First-principles data

Within HSE06+D3, BaGa2Sb2 (Pnma) is found to have a formation energy from the elements of -0.56 eV/atom. NbP4O12 (Pbcn) was studied in r2SCAN, where its formation energy from the elements equals -2.32 eV/atom. Within r2SCAN, L21 AlRu2Ti is found to have a formation energy from the elements of -0.83 eV/atom. Within r²SCAN+rVV10, Bi2ClIO2 (Pmma) is found to have a formation energy from the elements of -1.29 eV/atom. Within r2SCAN, KO12Sr3Ta4 (Im-3) is found to have a formation energy from the elements of -3.11 eV/atom. InK3Sn (Cmc2_1) was studied in r²SCAN+rVV10, where its formation energy from the elements equals -0.25 eV/atom. C18Si17 (R3) was studied in r2SCAN, where its formation energy from the elements equals -0.24 eV/atom. COSc2 (R-3m) was studied in r2SCAN, where its formation energy from the elements equals -2.13 eV/atom. Within r2SCAN, Cs4O4Sn (P-43n) is found to have a formation energy from the elements of -1.59 eV/atom. Ge5P12Se5 (Pm) was studied in r²SCAN+rVV10, where its formation energy from the elements equals -0.08 eV/atom. Within r²SCAN+rVV10, zinc tin nitride (ZnSnN2) (P-4m2) is found to have a formation energy from the elements of -0.14 eV/atom. MgGeAs2 (Pna21) was studied in r2SCAN, where its formation energy from the elements equals -0.35 eV/atom. CdRh4Y (P6_3mc) was studied in r2SCAN, where its formation energy from the elements equals -0.50 eV/atom. Within r2SCAN, LaNiOP (P4/nmm) is found to have a formation energy from the elements of -2.13 eV/atom. Within HSE06, CeHf3O8 (P-1) is found to have a formation energy from the elements of -3.54 eV/atom. arsenic(III) selenide (As2Se3) (R-3m) was studied in r²SCAN+D4, where its formation energy from the elements equals -0.10 eV/atom. In the lab, As2Se3 (phase not stated) shows a formation enthalpy of -102.6 kJ/mol. MoS2 (R-3m) was studied in r²SCAN+rVV10, where its formation energy from the elements equals -0.99 eV/atom. As measured, MoS2 (P63/mmc) has a formation enthalpy of -275 kJ/mol, or -0.95 eV/atom (298 K). N4Si2Ti (P-3m1) was studied in HSE06, where its formation energy from the elements equals -1.23 eV/atom. Within r2SCAN, NOsW2 (P-6m2) is found to have a formation energy from the elements of -0.29 eV/atom. O5TaV (Cc) was studied in r²SCAN+U+rVV10, where its formation energy from the elements equals -2.70 eV/atom. Within r2SCAN, LaO9PbSi3Tl (P-1) is found to have a formation energy from the elements of -2.75 eV/atom. Within r2SCAN, Ca2ZnAs2 (Cmc21) is found to have a formation energy from the elements of -1.17 eV/atom. Within r2SCAN, SrCu3O4 (Pm-3n) is found to have a formation energy from the elements of -1.29 eV/atom. AcMgSb2 (Pbcm) was studied in optB86b-vdW, where its formation energy from the elements equals -0.81 eV/atom. Cu2GeNiO4 (P2/m) was studied in r²SCAN+U, where its formation energy from the elements equals -1.28 eV/atom. Os2RuZr6 (I4/mmm) was studied in revTPSS, where its formation energy from the elements equals -0.35 eV/atom. Al10Cs2Ge9HfO40Tl8 (P-4) was studied in HSE06, where its formation energy from the elements equals -2.16 eV/atom. Within r2SCAN, PtRu (P4/nmm) is found to have a formation energy from the elements of -0.04 eV/atom. YAgSnSe3 (P3m1) was studied in r²SCAN+rVV10, where its formation energy from the elements equals -1.07 eV/atom. magnesium tin nitride (MgSnN2) (Pbam) was studied in HSE06, where its formation energy from the elements equals -0.31 eV/atom. LiAlP2S6 (R3) was studied in HSE06+D3, where its formation energy from the elements equals -0.79 eV/atom. Within r²SCAN+rVV10, CF7N (P2_1/m) is found to have a formation energy from the elements of -1.38 eV/atom.